## B_Ta substitutional defect in amorphous Ru50Ta50, averaged over sites
PBEsol on r2SCAN geometries results
remark: not checked against measurements; a learned potential made the glass; only 1 site gave a value; sites were chosen for an easy hop of the host's atom
activation barrier for a jump into an adjacent vacant Ta site: 0.86 eV

## monoanion [AlF4(H2O)2]⁻ in water solution, octahedral, S = 0
B3LYP-D4/C-PCM with no outer waters results
max. harmonic vib. freq.: 3834 cm^-1

## amorphous Ga-Zn-O with Ga:Zn = 1:5, O atom (bonded to 4 Zn; 3.16 Å from the defect) at an O vacancy (charge 0; the missing O was bonded to 1 Ga and 2 Zn; nearest metals Ga at 1.6 Å, Zn at 1.6 Å, Zn at 1.7 Å, Zn at 3.2 Å and Ga at 3.3 Å)
r2SCAN results
remark: such values missed their lab check; a learned potential made the glass
¹⁷O quadrupolar coupling constant C_Q: 2.85 MHz
η (EFG): 0.87

## otherwise clean Si(001)-2×1, with one Sn atom in the nearest like top site that isn't bonded to the site, reaction H* + H* → H2(g) (recombinative desorption) at the two atoms of one dimer (Si-H and Si-H), 2.36 nm² cell
rev-vdW-DF2//r2SCAN+rVV10 results
remark: not checked against measurements
reaction energy including product desorption: 1.77 eV
E_rxn, adsorbed final state, no desorption: 1.70 eV
desorption energy of the gaseous product: 0.07 eV